DFT results

crystal; method; remark; 0 K dissociation energy [eV]
removal of one neutral fluorine atom from SiF4⁺ in vacuum to leave SiF3⁺; ωB97M-V//ωB97X-D3(BJ); "not checked against measurements; unsure, as CCSD(T) disagrees"; 0.91